Within r2SCAN+rVV10, PtSnO in P-1 is found to have a theoretical density of 12.25 g/cm3, a cohesive energy of the solid of 5.27 eV/atom and an electronic DOS g(E_F) of 0.195 per eV per atom.